First-principles data

Be₃ZnS₂Te₂ (#160), (112̄0) surface plane, film thickness 7.7 Å by GGA-PBE => ⟨d_NN⟩ 2.214 Å, z_max − z_min of the slab's atomic positions 6.450 Å, shortest interatomic distance 2.018 Å
In6AsP2Sb3 (P31m), (10-10) surface, 20.1 Å film by WC => valence band maximum below the vacuum level 4.45 eV
hexagonal Na₃Bi (#194), (0001) surface plane, film thickness 19.3 Å by GGA-PBEsol => work function φ 2.85 eV
GaTe, isolated sheet by HSE06@PBE => valence band maximum below the vacuum level 5.68 eV
galena (PbS), (110) surface plane, film thickness 8.3 Å by HSE06@PBE => electron affinity 3.12 eV; vs experiment: PbS (Fm-3m): electron affinity 4.6 eV (300 K)
InGaAlAs₃ (#156), neutral As vacancy defect (next to 3 Al and 1 In), relative to the pure elements, supercell of 24 atoms by r²SCAN => energy of formation 3.80 eV
Si3CGe2 (I-4m2), neutral C-on-Ge antisite, 30-atom cell by GGA-PBE => DOS within ~0.4 eV of E_F 0.099 states/eV per atom
BaAl₄ (#139), Si atom occupying an Al lattice site (5-fold site), +1.5% (001) epitaxial strain, dopant fraction 1/20 by GGA-PBE (remark: doubtful: it includes the strain energy of another functional's geometry) => substitution energy 0.02 eV
TiTaC₂ (#123), (110) surface plane, film thickness 8.8 Å by PET-OMat-S (machine-learned potential) => E_surf 1.37 J/m^2
ordered Na₀.₅Li₀.₅O₄Cl (#38), (010) surface plane, film thickness 6.8 Å by GGA-PBE => ⟨d_NN⟩ 1.576 Å, z_max − z_min of the slab's atomic positions 5.827 Å, shortest interatomic distance 1.430 Å
CdZnCl4 (P2/m) by PET-OMat-S+D3(BJ) (machine-learned potential) => lowest ω_opt(Γ) (< 0 if imaginary) 53.58 cm⁻¹
VNiSi (#216) by MACE-MPA-0 (machine-learned potential) => G_H 61.04 GPa, Hill-averaged Young's modulus 163.3 GPa, C11 228.8 GPa, C12 136.9 GPa, C44 73.83 GPa
ordered Zr₀.₅Ti₀.₅N (#166) by PET-MAD-S 1.6 (machine-learned potential) => cell volume per atom 10.8 Å³ per atom
bcc Fe, (110) surface plane, film thickness 12.0 Å by GGA-PBE => ⟨d_NN⟩ 2.441 Å, z_max − z_min of the slab's atomic positions 9.980 Å, shortest interatomic distance 2.436 Å
TaWS₄ (#8) by PBE+D3(BJ) => cell volume per atom 17.9 Å³ per atom
ordered Sn₀.₈Ge₀.₂Se₀.₂Te₀.₈ (#160), (112̄0) surface plane, film thickness 8.7 Å by WC => electron affinity 3.93 eV
Mo4SSe7 (P3m1), As substituting for Se (site 3 of 7), 1 in 21 by MACE-MPA-0+D3(BJ) (machine-learned potential) => substitution energy 1.27 eV
MgNiF₄ (#65) by GGA-PBE => a 6.621 Å, unit-cell parameter b 6.672 Å, c-axis length 3.102 Å
rock-salt TiN (Fm-3m), (110) surface, 8.9 Å film by GGA-PBEsol => ⟨d_NN⟩ 2.032 Å, z_max − z_min of the slab's atomic positions 7.373 Å, shortest interatomic distance 1.975 Å
ordered AlP₀.₂₅As₀.₅Sb₀.₂₅ (#6), neutral As vacancy defect (site 2 of 2), 32 atoms per supercell by GGA-PBE (remark: doubtful) => net magnetic moment of the simulation cell (spin only) 0.498 μ_B, highest spin magnetic moment among all atomic sites 0.032 μ_B
Ge3Si5 (R3m), As substituting for Si (site 1 of 5), 1 in 20 by PW91 => calculated HOMO-LUMO gap 0.000 eV
CuSeS (Pmn21) by PBE+D3(BJ) => DOS within ~0.4 eV of E_F 0.466 states/eV per atom
AuBr (P42/ncm), sheet, 2 layers by SCAN => electron affinity 3.64 eV
Ge2SiN4 (P21/m) by PBE+D3(BJ) => calculated maximum bandgap in the neighbourhood of the Fermi energy 2.664 eV, calculated HOMO-LUMO gap 2.664 eV